Relaxed structures from a DFT study of these cases:
- an O vacancy with added N near the interface of Al2O3 on cation-terminated In0.5Ga0.5As(001)
- an O vacancy near the interface of Al2O3 on cation-terminated In0.5Ga0.5As(001)

They can include metastable forms and reference structures, such as a clean host or a free molecule. Learned potentials proposed many of the starting structures, and made any amorphous part.

A periodic cell (Al58As48Ga28H2In28NO97, net moment 1 μB), relaxed in r2SCAN:
262
Lattice="11.849 0 0 0 11.7451 0 0.4268 0.5867 31.418" pbc="T T T"
In 6.543 5.633 0.023
In 0.479 0.117 0.065
Ga 9.112 3.139 0.105
O 7.894 10.6 0.136
Ga 2.678 3.314 0.245
In 11.447 6.61 0.278
In 6.15 0.068 0.46
Ga 2.929 9.175 0.864
Ga 8.992 9.281 0.855
As 4.403 4.745 1.52
As 7.669 1.815 1.664
As 10.277 4.716 1.667
As 1.701 1.671 1.832
As 1.568 7.471 1.834
As 7.554 7.472 1.752
As 10.569 10.783 1.89
As 4.445 10.635 2.013
In 0.072 3.224 3.126
In 5.945 3.274 3.082
Ga 9.043 0.37 3.23
Ga 3.128 6.087 3.194
Ga 8.906 6.079 3.249
In 6.023 8.968 3.29
In 0.105 9.119 3.322
Ga 3.029 0.353 3.401
As 1.714 4.639 4.639
As 7.661 10.544 4.631
As 4.486 1.803 4.724
As 10.333 1.843 4.719
As 7.545 4.632 4.699
As 4.359 7.595 4.737
As 10.321 7.575 4.681
As 1.71 10.55 4.799
In 6.061 0.249 6.139
In 0.12 6.129 6.123
Ga 8.983 9.077 6.137
In 11.912 0.313 6.168
Ga 3.063 3.221 6.163
Ga 8.946 3.23 6.189
In 6 6.139 6.176
Ga 3.052 9.083 6.234
As 1.695 1.757 7.631
As 4.408 4.675 7.649
As 10.348 4.687 7.621
As 7.609 7.629 7.62
As 10.33 10.548 7.618
As 4.446 10.558 7.643
As 7.616 1.73 7.651
As 1.676 7.6 7.651
Ga 3.059 0.279 9.087
Ga 8.983 0.26 9.106
In 6.015 3.209 9.112
In 11.932 3.209 9.106
Ga 3.049 6.138 9.102
Ga 8.989 6.16 9.075
In 6.017 9.078 9.12
In 11.913 9.078 9.099
As 1.668 10.56 10.541
As 4.414 1.741 10.569
As 10.353 1.721 10.581
As 1.667 4.704 10.567
As 7.629 4.702 10.556
As 4.429 7.575 10.573
As 10.342 7.59 10.582
As 7.625 10.536 10.58
In 6.053 0.301 12.03
Ga 3.036 3.23 11.995
Ga 8.996 3.233 12.015
Ga 3.013 9.047 11.961
Ga 8.967 9.041 12.039
In 11.945 0.257 12.076
In 6.055 6.15 12.083
In 11.938 6.143 12.092
As 4.398 10.507 13.357
As 1.663 1.825 13.486
As 7.638 1.805 13.491
As 4.417 4.654 13.483
As 1.677 7.651 13.538
As 10.326 10.486 13.499
As 10.361 4.643 13.559
As 7.66 7.593 13.591
Ga 3.08 0.276 14.75
Ga 9.005 0.286 14.898
Ga 3.053 6.124 14.924
In 5.982 9.14 14.906
In 5.972 3.187 14.999
In 11.936 3.215 15.113
Ga 9.023 6.072 15.088
In 11.833 9.003 15.06
As 1.622 10.71 16.215
As 4.505 1.475 16.334
As 7.446 10.78 16.314
As 4.496 7.552 16.374
As 10.377 1.578 16.503
As 7.641 4.522 16.517
As 1.774 4.717 16.484
As 10.418 7.453 16.672
Ga 2.917 9.058 17.41
Ga 8.777 9.119 17.511
Ga 3.081 2.921 17.629
In 6.442 6.43 17.789
In 0.44 0.492 18.029
Ga 8.885 2.832 18
O 1.54 8.017 18.156
In 6.092 0.421 18.303
In 0.513 6.203 18.31
N 7.372 8.178 18.328
O 1.628 2.142 18.581
O 7.864 1.515 18.931
O 4.347 3.345 18.941
H 9.662 3.722 19.006
O 2.84 10.034 19.088
O 8.778 10.229 19.125
O 3.392 6.038 19.509
O 4.326 0.73 19.596
Al 1.379 9.003 19.591
O 5.754 10.313 19.694
O 0.753 4.644 19.765
Al 4.599 4.851 19.785
O 6.098 5.815 19.8
Al 7.245 9.35 19.773
O 11.53 9.36 19.838
O 11.694 11.787 19.966
Al 1.174 2.973 20.07
Al 10.223 10.671 20.132
Al 4.054 10.817 20.149
O 11.818 6.979 20.471
Al 4.392 2.265 20.58
Al 8.046 1.494 20.752
O 11.492 2.525 20.822
O 6.3 2.217 20.899
Al 3.133 6.83 20.995
O 2.295 8.334 20.95
O 9.612 0.518 21.126
O 2.621 2.944 21.09
O 7.232 8.236 21.2
Al 0.492 5.533 21.252
Al 6.237 6.73 21.347
Al 11.038 8.362 21.337
O 4.774 4.035 21.377
O 9.624 9.565 21.414
O 8.596 3.118 21.501
Al 11.457 0.871 21.643
O 3.218 10.634 21.801
Al 10.325 3.305 21.945
Al 6.737 3.709 21.906
O 7.379 11.942 21.922
O 2.159 5.678 21.994
O 4.589 6.946 21.982
O 4.335 1.21 22.173
O 10.993 4.927 22.236
O 1.283 0.94 22.394
Al 3.102 4.094 22.436
O 6.959 5.458 22.36
O 9.931 7.411 22.472
Al 8.53 8.573 22.498
O 0.371 9.067 22.526
Al 2.188 9.261 22.471
Al 6.017 1.105 22.607
Al 9.014 11.51 22.811
Al 2.904 12.118 22.825
O 10.896 11.459 23.04
O 11.044 2.332 23.25
O 6.55 2.714 23.358
Al 10.312 6.047 23.492
O 1.64 3.761 23.61
O 2.917 8.111 23.635
O 4.194 4.762 23.698
O 8.585 9.981 23.675
Al 1.078 2.074 23.797
Al 3.846 6.572 23.801
O 7.642 7.703 23.836
Al 11.84 10.238 23.822
O 8.865 1.185 23.953
Al 7.3 6.005 24.047
O 1.826 10.345 24.073
O 8.982 5.19 24.241
O 6.199 0.475 24.377
O 2.832 1.298 24.363
O 11.789 6.373 24.442
Al 7.358 1.794 24.604
Al 1.219 5.12 24.732
O 5.321 6.821 24.731
Al 10.345 1.685 24.899
Al 2.436 8.99 25.1
Al 8.208 8.951 25.099
O 12.124 1.46 25.237
Al 5.072 4.653 25.243
O 11.053 9.563 25.241
O 6.832 4.794 25.25
O 2.667 5.952 25.256
O 6.385 9.554 25.394
O 9.506 7.572 25.559
Al 8.567 4.15 25.71
Al 11.436 7.777 25.709
O 10.268 3.364 25.783
Al 3.725 1.466 25.887
Al 5.429 8.167 25.895
Al 6.107 11.235 25.851
O 4.661 3.029 25.968
O 7.858 2.529 26.074
O 1.278 8.321 26.217
O 3.761 8.762 26.221
O 9.779 0.503 26.273
O 1.068 4.31 26.312
O 4.601 11.806 26.543
O 8.62 9.706 26.699
Al 10.315 10.511 26.702
Al 0.771 1.054 26.845
O 4.567 5.363 26.906
Al 2.653 5.111 27.022
O 2.426 1.494 27.128
Al 11.45 3.671 27.091
O 11.172 6.569 27.055
Al 9.407 6.654 27.059
O 6.6 7.477 27.085
O 12.126 11.179 27.066
O 6.975 12.055 27.206
O 8.755 5.043 27.259
Al 8.488 1.278 27.367
Al 2.63 8.1 27.601
Al 4.891 3.665 27.739
O 11.579 2.074 27.873
O 1.949 6.456 27.987
Al 7.655 8.84 28.037
Al 5.629 6.335 28.13
O 3.137 3.815 28.212
O 10.846 9.454 28.215
O 4.194 7.563 28.413
O 6.079 9.714 28.446
Al 5.443 12.104 28.357
O 4.945 2.093 28.471
O 8.838 2.664 28.543
O 6.3 4.615 28.479
Al 12.139 6.209 28.453
O 8.889 7.465 28.47
Al 12.235 10.419 28.624
Al 8.045 4.218 28.724
O 11.775 4.498 28.69
O 1.984 9.528 28.693
Al 3.111 1.958 28.762
O 9.259 12.047 28.819
Al 10.575 1.419 29.227
O 3.738 11.904 29.151
Al 5.217 8.568 29.436
Al 10.014 8.477 29.464
O 8.458 9.502 29.525
O 6.211 7.116 29.75
O 11.458 7.187 29.684
O 11.768 11.777 29.723
Al 3.046 10.476 29.768
Al 8.097 11.16 29.793
O 6.542 12.03 29.835
O 1.746 2.136 29.921
Al 0.659 3.538 30.024
O 8.348 4.749 30.44
O 10.912 2.68 30.574
O 4.2 9.383 30.592
H 4.148 3.256 30.695
O 1.507 4.655 31.073
O 10.474 8.813 31.186
O 2.155 10.781 31.252

A periodic cell (Al58As48Ga28H2In28NO97, charge +1), relaxed in r2SCAN:
262
Lattice="11.849 0 0 0 11.7451 0 0.4268 0.5867 31.418" pbc="T T T"
In 6.514 5.639 0.012
In 0.462 0.128 0.052
Ga 9.086 3.148 0.1
O 7.876 10.602 0.138
Ga 2.655 3.319 0.242
In 11.425 6.593 0.265
In 6.124 0.053 0.47
Ga 2.892 9.162 0.842
Ga 8.964 9.27 0.854
As 4.385 4.726 1.516
As 7.651 1.8 1.66
As 10.255 4.702 1.666
As 1.682 1.659 1.824
As 1.545 7.45 1.82
As 7.528 7.455 1.75
As 10.552 10.765 1.882
As 4.415 10.603 2.007
In 5.917 3.241 3.078
In 11.883 3.187 3.124
Ga 9.016 0.334 3.224
Ga 8.873 6.048 3.246
Ga 3.094 6.053 3.186
In 5.982 8.929 3.288
In 0.07 9.084 3.312
Ga 2.995 0.316 3.393
As 1.688 4.591 4.634
As 7.633 10.491 4.628
As 4.458 1.757 4.717
As 10.307 1.793 4.723
As 7.519 4.589 4.698
As 4.329 7.544 4.74
As 10.295 7.53 4.678
As 1.681 10.502 4.794
In 6.024 0.189 6.127
In 0.086 6.067 6.113
Ga 8.946 9.011 6.137
In 11.876 0.249 6.168
Ga 3.028 3.159 6.16
Ga 8.911 3.171 6.186
In 5.965 6.079 6.177
Ga 3.013 9.021 6.229
As 1.665 1.684 7.639
As 7.586 1.656 7.647
As 4.38 4.6 7.65
As 10.327 4.611 7.62
As 1.64 7.527 7.65
As 7.585 7.544 7.637
As 4.413 10.489 7.636
As 10.293 10.476 7.621
Ga 3.018 0.186 9.087
Ga 8.945 0.18 9.106
In 5.976 3.117 9.106
In 11.89 3.121 9.112
Ga 3.013 6.054 9.09
Ga 8.963 6.051 9.086
In 5.987 9.011 9.107
In 11.856 8.981 9.091
As 4.403 7.49 10.549
As 1.611 10.457 10.539
As 4.391 1.63 10.573
As 10.322 1.616 10.604
As 7.633 4.54 10.574
As 1.642 4.605 10.568
As 10.295 7.493 10.599
As 7.589 10.461 10.592
Ga 2.962 8.936 11.925
Ga 3.005 3.108 11.976
In 6.065 6.056 12
Ga 8.916 8.953 12.042
Ga 8.965 3.055 12.097
In 11.894 6.023 12.079
In 11.896 11.885 12.096
In 6.034 11.966 12.063
As 4.319 10.427 13.325
As 4.476 4.517 13.385
As 1.635 1.699 13.501
As 1.646 7.532 13.511
As 10.28 10.35 13.548
As 10.305 4.55 13.583
As 7.601 7.499 13.577
As 7.636 1.575 13.664
Ga 3.081 5.96 14.757
In 5.773 8.917 14.81
Ga 3.031 11.89 14.794
In 6.011 3.16 15.017
In 11.756 2.96 15.076
Ga 9.011 6.054 15.092
In 11.839 8.898 15.065
Ga 8.93 11.671 15.137
As 1.916 4.328 16.195
As 4.61 1.335 16.282
As 1.59 10.605 16.296
As 4.316 7.38 16.351
As 10.309 1.376 16.631
As 7.63 4.565 16.56
As 10.577 7.238 16.683
As 7.037 10.232 16.702
Ga 2.934 9.02 17.525
Ga 3.197 2.703 17.622
In 6.477 6.663 17.645
Ga 9.231 8.868 17.789
Ga 8.886 2.834 18.005
N 7.328 8.634 17.954
In 0.507 0.423 18.133
In 1.643 5.808 18.187
O 1.525 7.873 18.205
In 6.07 0.473 18.374
O 1.667 2.135 18.609
O 7.86 1.521 18.94
O 4.369 3.407 18.901
H 9.702 3.699 18.995
O 3.351 9.948 18.983
O 8.914 10.256 19.072
O 3.379 6.066 19.493
O 4.306 0.819 19.61
Al 4.689 4.913 19.714
O 6.093 6.016 19.672
Al 0.934 8.406 19.735
Al 7.308 9.492 19.682
O 0.838 4.708 19.789
O 11.307 9.308 19.794
O 5.938 10.546 19.88
Al 1.222 3.002 20.086
O 11.787 11.747 20.09
Al 10.243 10.778 20.182
Al 4.16 10.872 20.176
Al 4.426 2.337 20.596
O 11.902 7.145 20.681
Al 8.06 1.553 20.759
O 11.524 2.584 20.8
O 6.319 2.283 20.894
O 2.3 8.41 20.874
Al 3.19 6.935 21.007
O 7.312 8.29 21.047
O 9.644 0.61 21.105
O 2.677 3.015 21.091
O 4.833 4.147 21.317
Al 0.526 5.6 21.269
Al 6.287 6.813 21.28
O 8.612 3.189 21.482
Al 10.928 8.49 21.468
O 9.568 9.744 21.498
Al 11.485 0.951 21.691
O 3.26 10.704 21.794
Al 10.342 3.37 21.919
Al 6.778 3.77 21.902
O 4.654 7.046 21.924
O 7.417 12.027 21.943
O 2.217 5.758 21.969
O 4.361 1.287 22.186
O 10.982 5.013 22.192
O 6.991 5.535 22.298
O 1.315 1.02 22.402
Al 3.126 4.172 22.424
Al 2.189 9.355 22.401
O 9.853 7.503 22.487
Al 8.45 8.684 22.504
O 0.36 9.213 22.494
Al 6.039 1.164 22.621
Al 2.932 0.434 22.829
Al 9.025 11.562 22.82
O 10.899 11.552 23.079
O 11.067 2.396 23.219
O 6.569 2.782 23.354
Al 10.288 6.117 23.475
O 1.644 3.846 23.577
O 2.902 8.168 23.565
O 4.22 4.827 23.672
O 8.539 10.06 23.708
Al 1.119 2.147 23.809
Al 3.829 6.631 23.818
O 7.58 7.782 23.795
Al 11.868 10.343 23.848
O 8.877 1.264 23.941
Al 7.274 6.073 24.015
O 1.851 10.42 24.05
O 8.965 5.252 24.208
O 6.209 0.537 24.378
O 2.846 1.373 24.364
O 11.778 6.442 24.4
Al 7.37 1.855 24.606
Al 1.207 5.19 24.719
O 5.315 6.887 24.715
Al 10.357 1.742 24.883
Al 2.439 9.039 25.052
Al 8.182 9.004 25.109
O 12.136 1.526 25.228
Al 5.078 4.685 25.23
O 6.83 4.854 25.218
O 2.663 6.017 25.221
O 11.046 9.62 25.221
O 6.375 9.607 25.399
O 9.481 7.62 25.525
Al 8.567 4.208 25.688
Al 11.427 7.842 25.688
O 10.273 3.427 25.75
Al 3.731 1.512 25.897
Al 5.424 8.219 25.898
Al 6.108 11.289 25.85
O 4.669 3.07 25.954
O 7.857 2.593 26.075
O 1.276 8.373 26.167
O 3.752 8.812 26.178
O 9.777 0.557 26.256
O 1.069 4.367 26.288
O 4.598 11.845 26.539
O 8.618 9.752 26.699
Al 10.305 10.565 26.698
Al 0.77 1.103 26.841
O 4.562 5.404 26.878
Al 2.656 5.157 27.015
O 11.165 6.627 27.022
Al 9.397 6.706 27.037
O 12.118 11.227 27.044
O 2.425 1.54 27.128
Al 11.448 3.719 27.073
O 6.613 7.516 27.063
O 8.757 5.091 27.239
O 6.972 12.109 27.201
Al 8.488 1.325 27.359
Al 2.627 8.155 27.564
Al 4.89 3.705 27.728
O 11.57 2.123 27.854
O 1.944 6.512 27.951
Al 7.658 8.882 28.036
Al 5.635 6.373 28.105
O 3.138 3.863 28.2
O 10.848 9.492 28.199
O 6.304 4.653 28.446
Al 12.134 6.258 28.423
O 4.2 7.609 28.358
O 6.08 9.745 28.438
Al 5.442 12.147 28.361
O 4.939 2.133 28.458
O 8.855 2.708 28.527
O 8.889 7.505 28.456
Al 12.236 10.462 28.603
Al 8.049 4.257 28.707
O 11.779 4.546 28.667
O 1.987 9.576 28.654
Al 3.107 2.001 28.768
O 9.252 12.086 28.807
Al 10.564 1.468 29.211
O 3.738 11.945 29.155
Al 5.209 8.595 29.418
Al 10.017 8.51 29.455
O 8.466 9.542 29.514
O 6.192 7.137 29.734
O 11.464 7.226 29.663
O 11.762 11.818 29.699
Al 3.042 10.509 29.753
Al 8.099 11.197 29.793
O 6.541 12.064 29.833
O 1.728 2.173 29.905
Al 0.643 3.576 30.013
O 8.33 4.768 30.43
O 10.898 2.717 30.558
O 4.181 9.397 30.569
H 4.113 3.252 30.682
O 1.492 4.681 31.072
O 10.45 8.804 31.188
O 2.131 10.785 31.23

A periodic cell (Al58As48Ga28H2In28NO97, charge +1), relaxed in r2SCAN:
262
Lattice="11.849 0 0 0 11.7451 0 0.4268 0.5867 31.418" pbc="T T T"
In 6.539 5.619 0.04
In 0.482 0.091 0.107
Ga 9.082 3.105 0.09
O 7.903 10.611 0.132
Ga 2.675 3.293 0.246
In 11.44 6.597 0.309
In 6.143 0.059 0.452
Ga 2.925 9.167 0.892
Ga 8.984 9.275 0.858
As 4.393 4.728 1.521
As 7.656 1.8 1.671
As 10.26 4.685 1.657
As 1.703 1.665 1.844
As 7.549 7.464 1.757
As 1.563 7.462 1.855
As 10.56 10.766 1.91
As 4.449 10.627 2.022
In 0.061 3.213 3.133
In 5.937 3.262 3.093
Ga 9.036 0.361 3.244
Ga 3.124 6.071 3.206
Ga 8.901 6.061 3.249
In 6.021 8.957 3.303
In 0.096 9.104 3.347
Ga 3.031 0.341 3.413
As 1.709 4.622 4.648
As 7.658 10.531 4.645
As 4.483 1.791 4.738
As 10.333 1.831 4.73
As 7.542 4.621 4.704
As 4.359 7.582 4.748
As 10.312 7.551 4.693
As 1.71 10.541 4.81
In 0.12 6.113 6.134
Ga 8.977 9.058 6.148
In 6.056 0.236 6.154
In 11.914 0.304 6.183
Ga 3.059 3.209 6.177
Ga 8.947 3.222 6.196
In 6.006 6.129 6.187
Ga 3.049 9.071 6.244
As 10.348 4.676 7.638
As 7.605 7.619 7.648
As 10.335 10.524 7.621
As 1.695 1.747 7.655
As 7.621 1.719 7.655
As 4.41 4.666 7.656
As 1.675 7.586 7.66
As 4.439 10.547 7.66
Ga 8.981 0.232 9.094
Ga 3.058 0.268 9.113
In 6.024 3.204 9.109
In 11.927 3.197 9.127
Ga 3.055 6.128 9.107
Ga 9.002 6.157 9.094
In 5.994 9.06 9.144
In 11.915 9.062 9.109
As 4.438 1.734 10.577
As 10.352 1.673 10.577
As 1.675 4.7 10.575
As 7.63 4.703 10.561
As 4.397 7.567 10.614
As 10.356 7.587 10.619
As 1.667 10.532 10.57
As 7.62 10.523 10.58
In 6.058 0.279 12.04
Ga 3.06 3.233 11.983
Ga 8.993 3.195 11.97
Ga 2.982 9.032 12.031
Ga 8.952 9.04 12.048
In 6.069 6.164 12.09
In 11.994 6.164 12.117
In 11.93 11.956 12.096
As 1.726 1.76 13.436
As 4.419 10.478 13.395
As 7.634 1.808 13.49
As 10.411 4.571 13.468
As 4.423 4.682 13.487
As 7.65 7.62 13.623
As 10.278 10.477 13.553
As 1.644 7.672 13.691
Ga 3.066 11.952 14.778
Ga 9.027 0.357 14.928
Ga 8.984 5.918 14.91
In 5.892 3.121 14.971
In 12.018 3.158 14.998
Ga 3.177 6.192 14.998
In 5.983 9.163 15.007
In 11.66 8.975 15.214
As 1.572 10.663 16.261
As 4.471 1.432 16.379
As 7.596 4.511 16.382
As 1.851 4.657 16.383
As 7.296 11.043 16.39
As 10.525 1.58 16.462
As 4.602 7.604 16.607
As 10.17 7.166 16.723
Ga 2.809 9.022 17.541
Ga 3.081 2.921 17.626
Ga 9.116 3.095 17.722
In 6.896 6.608 17.744
N 8.745 7.749 17.799
Ga 8.429 9.556 17.771
In 0.53 0.482 18.133
In 0.44 6.036 18.064
O 1.451 7.88 18.207
In 6.04 0.681 18.533
O 1.615 2.236 18.648
O 8.089 1.867 18.691
H 9.937 4.038 18.671
O 4.396 3.353 18.882
O 2.571 10.025 19.153
O 8.443 10.431 19.428
O 4.043 0.805 19.587
O 3.541 5.935 19.58
Al 4.882 4.87 19.66
O 6.255 6.072 19.715
Al 1.122 8.734 19.709
O 0.749 4.807 19.797
O 11.307 9.437 19.828
O 5.543 10.395 19.823
O 11.555 11.894 20.028
Al 1.205 3.132 20.095
Al 3.817 10.868 20.121
Al 10.114 10.787 20.2
Al 8.269 1.765 20.426
O 6.52 1.449 20.633
Al 4.369 2.31 20.556
O 11.904 7.246 20.562
Al 7.066 10.1 20.65
O 11.512 2.648 20.827
O 5.399 3.832 21.032
Al 3.195 6.828 20.971
O 2.35 8.335 20.98
O 2.729 3.156 21.12
O 9.448 0.629 21.17
O 8.635 3.32 21.325
Al 0.471 5.733 21.254
Al 6.278 6.866 21.331
O 7.192 8.415 21.319
Al 10.936 8.507 21.416
O 9.559 9.765 21.593
Al 11.43 0.986 21.69
O 3.131 10.716 21.831
Al 10.362 3.444 21.935
Al 6.935 3.855 21.922
O 2.125 5.773 22.036
O 4.626 6.971 21.988
O 7.241 11.187 22.042
O 4.409 1.269 22.125
O 10.983 5.072 22.231
O 1.294 1.082 22.348
Al 6.121 0.858 22.396
O 7.011 5.586 22.354
O 9.872 7.487 22.487
O 0.355 9.153 22.521
Al 2.181 9.296 22.488
Al 2.845 4.178 22.571
Al 8.479 8.613 22.649
Al 2.933 0.508 22.762
Al 9.045 11.351 22.824
O 6.719 2.538 23.048
O 10.93 11.508 23.03
O 10.969 2.364 23.215
O 4.198 4.745 23.534
Al 10.263 6.137 23.545
O 1.477 3.808 23.657
Al 3.836 6.596 23.73
O 2.922 8.141 23.656
Al 1.043 2.081 23.832
O 8.835 1.069 23.883
O 7.598 7.715 23.939
O 8.704 9.927 23.875
Al 11.845 10.281 23.872
Al 7.244 6.026 24.083
O 1.8 10.344 24.139
O 8.949 5.201 24.235
O 2.796 1.388 24.32
O 6.162 12.193 24.287
Al 7.335 1.74 24.476
O 11.756 6.436 24.473
O 5.287 6.758 24.732
Al 1.135 5.172 24.802
Al 10.273 1.645 24.88
Al 2.428 8.995 25.135
O 12.063 1.415 25.214
Al 4.981 4.709 25.206
O 6.761 4.71 25.154
O 2.688 5.869 25.205
Al 8.19 8.923 25.225
O 11.064 9.572 25.282
O 6.361 9.543 25.418
O 9.504 7.557 25.594
Al 8.527 4.117 25.688
O 10.239 3.345 25.773
Al 11.422 7.808 25.78
Al 6.067 11.242 25.792
Al 3.695 1.488 25.862
O 7.842 2.477 25.941
O 4.586 3.072 25.917
Al 5.416 8.143 25.903
O 3.756 8.718 26.245
O 1.021 4.316 26.342
O 1.282 8.295 26.25
O 9.739 12.223 26.254
O 4.559 11.81 26.468
Al 10.288 10.505 26.739
Al 0.734 1.036 26.832
O 8.607 9.678 26.79
O 4.53 5.373 26.908
Al 2.635 5.08 27.042
O 2.387 1.491 27.094
Al 11.397 3.649 27.112
O 11.158 6.548 27.086
Al 9.393 6.626 27.092
O 6.586 7.447 27.082
O 12.095 11.171 27.1
O 8.685 5.035 27.226
O 6.935 12.036 27.166
Al 8.443 1.266 27.337
Al 2.627 8.074 27.635
Al 4.862 3.662 27.712
O 11.536 2.041 27.865
O 1.935 6.427 27.992
Al 7.639 8.804 28.106
O 3.115 3.788 28.207
Al 5.597 6.33 28.152
O 10.852 9.407 28.222
Al 5.44 12.092 28.339
O 4.92 2.072 28.403
O 8.673 2.657 28.464
O 6.241 4.616 28.481
Al 12.128 6.175 28.485
O 8.877 7.429 28.51
O 4.178 7.541 28.457
O 6.073 9.683 28.479
Al 0.392 10.371 28.637
Al 3.088 1.931 28.741
Al 7.976 4.216 28.717
O 11.738 4.467 28.708
O 1.992 9.505 28.71
O 9.26 12.042 28.801
O 3.733 11.882 29.118
Al 10.635 1.312 29.25
Al 10.017 8.449 29.491
Al 5.207 8.55 29.476
O 8.469 9.488 29.562
O 11.461 7.165 29.709
O 6.223 7.111 29.755
Al 3.052 10.467 29.783
Al 8.101 11.155 29.794
O 11.78 11.709 29.754
O 6.542 12.024 29.815
O 1.714 2.091 29.894
Al 0.635 3.498 30.033
O 8.322 4.728 30.427
O 10.881 2.627 30.552
O 4.197 9.376 30.618
H 4.125 3.217 30.682
O 1.498 4.615 31.064
O 10.482 8.803 31.205
O 2.167 10.779 31.265
